DFT results

[DFT (r2SCAN)] niobium vanadium copper silicide NbVCu2Si4 [P4mm]: Cu–Si nearest-neighbor distance = 2.39 Å, Si–Si nearest-neighbor distance = 2.49 Å, V–Si nearest-neighbor distance = 2.55 Å, Nb–Si nearest-neighbor distance = 2.63 Å
[DFT (r2SCAN)] ScRuRhIn [F-43m]: Ru–In nearest-neighbor distance = 2.77 Å, Sc–Rh nearest-neighbor distance = 2.77 Å, Sc–Ru nearest-neighbor distance = 2.77 Å
[r2SCAN+U] Pb3PuO6 [R-3]: Pu–O nearest-neighbor distance = 2.02 Å, Pb–O nearest-neighbor distance = 2.28 Å
[DFT (r2SCAN)] BaSr2Ca [P2/m]: Sr–Sr nearest-neighbor distance = 4.07 Å, Sr–Ca nearest-neighbor distance = 4.10 Å, Ba–Ba nearest-neighbor distance = 4.16 Å
[r2SCAN+U] silver cobalt fluoride Ag3CoF6 [Immm]: Co–F nearest-neighbor distance = 1.84 Å, Ag–F nearest-neighbor distance = 2.30 Å
[r2SCAN+rVV10] MoNb2Te2Se4 [R3m]: Nb–Se nearest-neighbor distance = 2.61 Å, Mo–Te nearest-neighbor distance = 2.71 Å
[r2SCAN+rVV10] Ge2IF3 [C2221]: Ge–F nearest-neighbor distance = 1.87 Å, Ge–I nearest-neighbor distance = 3.10 Å
[DFT (r2SCAN)] La2Au2Ge3 [Cmcm]: Ge–Ge nearest-neighbor distance = 2.47 Å, Au–Ge nearest-neighbor distance = 2.61 Å, La–Au nearest-neighbor distance = 3.20 Å, La–Ge nearest-neighbor distance = 3.24 Å
[r2SCAN+rVV10] Rb5GaAs2 [R-3m]: Ga–As nearest-neighbor distance = 2.27 Å, Rb–As nearest-neighbor distance = 3.49 Å, Rb–Rb nearest-neighbor distance = 4.21 Å
[DFT (r2SCAN)] Ni2Pd3 intermetallic [C2/c]: Ni–Pd nearest-neighbor distance = 2.56 Å
[DFT (r2SCAN)] iron palladium antimonide Fe2Pd9Sb [P4/mmm]: Fe–Pd nearest-neighbor distance = 2.71 Å, Pd–Pd nearest-neighbor distance = 2.72 Å, Pd–Sb nearest-neighbor distance = 2.77 Å
[DFT (r2SCAN)] europium iridium germanide EuIrGe3 [I4mm]: Ir–Ge nearest-neighbor distance = 2.38 Å, Eu–Ge nearest-neighbor distance = 3.24 Å
[DFT (r2SCAN)] CoNi [Pmmn]: Ni–Ni nearest-neighbor distance = 2.44 Å, Co–Ni nearest-neighbor distance = 2.45 Å
[r2SCAN+rVV10] silver tin selenide AgSn4Se6 [Cm]: Sn–Se nearest-neighbor distance = 2.60 Å, Ag–Se nearest-neighbor distance = 2.75 Å, Ag–Sn nearest-neighbor distance = 2.75 Å
[r2SCAN+U] Tl2NiInF6 [Fm-3m]: Ni–F nearest-neighbor distance = 2.02 Å, In–F nearest-neighbor distance = 2.26 Å, Tl–F nearest-neighbor distance = 3.03 Å
[r2SCAN+rVV10] potassium lithium scandium phosphide K2LiScP2 [Ibam]: Sc–P nearest-neighbor distance = 2.57 Å, Li–P nearest-neighbor distance = 2.69 Å, K–P nearest-neighbor distance = 3.32 Å